{"compound": "ordered Hf1.5Ti0.5N", "space_group": "Cc, #9", "system": "Nb atom occupying a Ti lattice site (NbTi), 1 of 6 replaced", "method": "DFT-r2SCAN", "remark": "doubtful: it includes the strain energy of another functional's geometry", "substitutional energy [eV]": 0.41}
{"compound": "Pd2GeSi", "space_group": "Pmc21", "system": "Zn substituting for Si, 1 in 8", "method": "MACE-MPA-0 (machine-learned potential)", "substitutional energy [eV]": 0.01}
{"compound": "ordered GaAs0.25P0.75", "space_group": "P-43m, #215", "system": "Ge atom occupying an As lattice site (GeAs), 1 of 4 replaced", "method": "PET-OMAD-S (machine-learned potential)", "substitutional energy [eV]": 1.20}
{"compound": "MoSeTe", "space_group": "P63mc, #186", "system": "P atom occupying a Te lattice site (PTe), 1 of 8 replaced", "method": "rev-vdW-DF2", "substitutional energy [eV]": 0.44}
{"compound": "ordered AlP0.25As0.75", "space_group": "R3m, #160", "system": "Se atom occupying a P lattice site (SeP), 1 of 4 replaced", "method": "SCAN", "remark": "doubtful: it includes the strain energy of another functional's geometry", "substitutional energy [eV]": 0.82}
{"compound": "Ga2SeS", "space_group": "R3m", "system": "Cl substituting for S (site 1 of 2), 1 in 8", "method": "r2SCAN+D3(BJ)", "substitutional energy [eV]": 1.09}
{"compound": "1T-hafnium diselenide", "space_group": "P-3m1, #164", "system": "Cl atom occupying a Se lattice site (ClSe), 1 of 18 replaced", "method": "rev-vdW-DF2", "remark": "doubtful: it includes the strain energy of another functional's geometry", "substitutional energy [eV]": -0.71}
{"compound": "Li2HfMoO6", "space_group": "R3, #146", "system": "Nb atom occupying a Mo lattice site (NbMo), 1 of 4 replaced", "method": "optB88-vdW", "remark": "doubtful: it includes the strain energy of another functional's geometry", "substitutional energy [eV]": -0.59}
{"compound": "chromium silicon telluride (CrSiTe3)", "space_group": "R-3, #148", "system": "Sb atom occupying a Si lattice site (SbSi), 1 of 6 replaced", "method": "rev-vdW-DF2", "substitutional energy [eV]": 0.46}
{"compound": "ZrMoS4", "space_group": "P-6m2, #187", "system": "I atom occupying a S lattice site (IS) (next to 3 Zr), -1.6% biaxial strain in the (0001) plane, 1/16 doping", "method": "DFT (LDA)", "remark": "doubtful: it includes the strain energy of another functional's geometry", "substitutional energy [eV]": 0.21}
{"compound": "In3AsSb2", "space_group": "Cm, #8", "system": "Te atom occupying an As lattice site (TeAs), 1 of 5 replaced", "method": "AM05", "remark": "doubtful: it includes the strain energy of another functional's geometry", "substitutional energy [eV]": -0.08}
{"compound": "tungsten(VI) oxide (WO3)", "space_group": "P4/nmm, #129", "system": "P atom occupying an O lattice site (PO) (next to 1 W), -0.8% biaxial strain in the (001) plane, 1/24 doping", "method": "DFT-PBE", "remark": "doubtful: it includes the strain energy of another functional's geometry", "substitutional energy [eV]": 5.74}
{"compound": "SrGaAl2Si", "space_group": "P-3m1, #164", "system": "Au atom occupying a Ga lattice site (AuGa), 1 of 8 replaced", "method": "PW91", "remark": "doubtful: it includes the strain energy of another functional's geometry", "substitutional energy [eV]": -0.66}
{"compound": "ordered Sn1.5Ge1.5N4", "space_group": "Imm2, #44", "system": "Bi atom occupying a Ge lattice site (BiGe) (4-fold site), 1 of 6 replaced", "method": "DFT-PBE", "remark": "doubtful: it includes the strain energy of another functional's geometry", "substitutional energy [eV]": 1.73}
{"compound": "Ba2NbTiO6", "space_group": "P4/mmm, #123", "system": "Cs atom occupying a Ba lattice site (CsBa), 1 of 6 replaced", "method": "SevenNet-l3i5 (machine-learned potential)", "substitutional energy [eV]": 2.56}
{"compound": "YSeH", "space_group": "P-6m2, #187", "system": "Zr atom occupying an Y lattice site (ZrY), +0.5% biaxial strain in the (0001) plane (indexed on the ordered cell), 1 in 8", "method": "TPSS", "remark": "doubtful: it includes the strain energy of another functional's geometry", "substitutional energy [eV]": 2.45}